First-principles data

1. orthorhombic Ge₂SeS (Pmc2₁, orthorhombic): r²SCAN+D4 heat of formation -0.2 eV atom⁻¹
2. orthorhombic CaBiO₂Br (Cmcm, orthorhombic): r2SCAN heat of formation -2.1 eV atom⁻¹
3. tetragonal CsCu₄Se₃ (P4/mmm, tetragonal): PBE heat of formation -0.4 eV atom⁻¹
4. cubic Cs₂AgRhF₆ (Fm3̄m, cubic): r2SCAN heat of formation -2.3 eV atom⁻¹